Compound, Symmetry, Case, Functional, Remark, Result
Fe2PtNi, I4/mmm, -, PET-OMat-S (machine-learned potential), without LO-TO splitting, maximum zone-center phonon frequency (no LO-TO splitting) 245 cm⁻¹
ordered WS0.25Te1.75, P1, "Ta dopant on a W site (site 1 of 4), sublattice concentration 1/8", r2SCAN+rVV10, -, energy of substitution -0.99 eV
tetragonal STO, I4/mcm, "Lu dopant on a Ti site, sublattice concentration 1/8", OFR2, "doubtful: the moment doesn't fit the electron count, so bands are partly filled on this k-mesh", net spin magnetisation per cell 0.764 Bohr magnetons; maximum site-projected spin moment 0.045 Bohr magnetons
InCu3Au4Sn4, C2/m, "(100) slab, 13.2 Å thick film", r2SCAN+SOC, -, E_vac − EF 4.52 eV
LaMn12, I4/mmm, -, r2SCAN+rVV10, doubtful: it includes the strain energy of another functional's geometry, E_f 0.21 eV atom⁻¹
BaCa2Mg9, C2/m, -, hybrid DFT (HSE06), -, DOS near EF (about ±0.4 eV) 0.521 states/eV per atom
Fe2NiGa, I4/mmm, "(100) slab, 6.9 Å thick film", DFT (r2SCAN), -, DOS near EF (about ±0.2 eV) 0.754 states/eV per atom; DOS spin polarization near EF -54.36 %; maximum site-projected spin moment 2.954 Bohr magnetons
ordered Mg0.25Cd0.25Zn0.5O, I-42m, "neutral antisite Mg on the Zn sublattice, periodic cell with 32 atoms", DFT (r2SCAN), -, theoretical max. energy gap near EF 1.460 eV; theoretical energy gap between occupied and unoccupied states 1.460 eV
CaZnP, C2/m, -, BEEF-vdW, doubtful: it includes the strain energy of another functional's geometry, E_f -0.77 eV atom⁻¹
Hf2Rh2In, P4/mbm, -, SevenNet-l3i5 (machine-learned potential), -, V/N 18.7 Å³ per atom
Sc4AsTe3, Cmmm, -, r2SCAN+D3(BJ)-ATM, -, DOS near EF (about ±0.4 eV) 0.556 states/eV per atom
Mn5FeNi4, P4/m, "neutral antisite Fe on the Mn sublattice (8-fold site), 30-atom supercell, referenced to the pure elements", hybrid DFT (HSE06), doubtful: it includes the strain energy of another functional's geometry, formation enthalpy 0.17 eV
In6Ga, C2/m, "Cd dopant on an In site (next to 2 Ga and 10 In), sublattice concentration 1/24", DFT (PBEsol), -, energy of substitution 0.16 eV
CdGeO3, C2/c, "(001) surface, 7.9 Å film", N12-SX, -, theoretical minimum direct band gap 2.694 eV
Ba2YS3, -, "(10-10) slab, about 14 Å thick, orientation given in the ordered crystal's axes, with lead in place of the outermost barium", DFT (PBEsol), -, mean distance to the closest neighbouring atom 2.833 angstrom; separation of the outermost nuclei along the surface normal 12.71 angstrom; distance from a substituent to the closest unsubstituted atom of the slab 2.755 angstrom
scandium tribromide (ScBr3), -, "Te dopant on a Br site in a sheet, sublattice concentration 1/24", sX-LDA, -, theoretical max. energy gap near EF 1.573 eV; theoretical energy gap between occupied and unoccupied states 1.408 eV; net spin magnetisation per cell 1 Bohr magnetons; maximum site-projected spin moment 0.675 Bohr magnetons
Y2VO5, C2/c, "Ta dopant on an Y site (6-fold site), sublattice concentration 1/8", HISS, -, theoretical energy gap between occupied and unoccupied states 3.296 eV; net spin magnetisation per cell 6 Bohr magnetons; maximum site-projected spin moment 1.552 Bohr magnetons
ordered Cd0.2Hg0.2Zn0.6Te, Cm, "(010) slab, 4.4 Å thick film", DFT (r2SCAN), -, theoretical minimum direct band gap 2.324 eV
beta-tellurium monoiodide, -, "neutral Te-site vacancy (3-fold site), periodic cell with 24 atoms", r2SCAN+D3(BJ), -, mean radial shift ⟨Δr⟩ of the defect's first neighbours (negative if inward) -0.596 angstrom; greatest distance moved by any host atom 1.993 angstrom
LaAsS, Pnma, "(010) slab, 7.9 Å thick film", HSEsol, -, theoretical VBM–CBM gap 0.36 eV
cadmium selenide (CdSe), Fm-3m, "Li dopant on a Cd site, x_Li = 6.25%", DFT (r2SCAN), -, theoretical energy gap between occupied and unoccupied states 0.000 eV
MgVO2, I4_1/amd, "Mo dopant on a vanadium site, sublattice concentration 1/8", AM05, "doubtful: the moment doesn't fit the electron count, so bands are partly filled on this k-mesh", net spin magnetisation per cell 1.127 Bohr magnetons; maximum site-projected spin moment 2.308 Bohr magnetons
Mn3Ir2Pt10Ga, Pmm2, far pair, r2SCAN+rVV10, -, DOS near EF (about ±0.4 eV) 0.701 states/eV per atom; DOS spin polarization near EF 25.02 %; net spin magnetisation per cell 12.59 Bohr magnetons; maximum site-projected spin moment 4.054 Bohr magnetons
ordered BaAl1.5Ga0.5Se4, Pm, -, hybrid DFT (HSE06), -, theoretical VBM–CBM gap 3.63 eV
SrCaSi, P31m, "Zn dopant on a Si site (next to 6 Ca and 3 Sr), sublattice concentration 1/9", hybrid DFT (HSE06), -, net spin magnetisation per cell 4 Bohr magnetons; maximum site-projected spin moment 0.163 Bohr magnetons
CuFeSb, R3m, "(11-20) surface, 8.1 Å film", DFT (r2SCAN), -, DOS near EF (about ±0.2 eV) 0.527 states/eV per atom; DOS spin polarization near EF -17.07 %; maximum site-projected spin moment 3.167 Bohr magnetons
ZrNiCuSi2, I-4m2, -, hybrid DFT (HSE06), -, theoretical VBM–CBM gap 0.00 eV
In2Au2Sn, P2_1/m, "(010) slab, 7.1 Å thick film", r2SCAN+SOC, doubtful: it includes the strain energy of another functional's geometry, surface energy γ 0.70 J m-2
RbLiCd3O4, Cm, "(010) slab, 5.5 Å thick film", DFT (r2SCAN), doubtful: it includes the strain energy of another functional's geometry, surface energy γ 0.85 J m-2
Sc3Al3N2O6, C2/m, "neutral N vacancy, 28-atom cell, from the pure elements", DFT (r2SCAN), -, formation enthalpy 4.74 eV
Mn3Cr5Co, Imm2, -, DFT (PBEsol), -, DOS near EF (about ±0.4 eV) 1.246 states/eV per atom; DOS spin polarization near EF 1.43 %; maximum site-projected spin moment 1.490 Bohr magnetons
Sr2TiRuO6, P4/mmm, -, PBEsol+DMFT, -, theoretical VBM–CBM gap 0.00 eV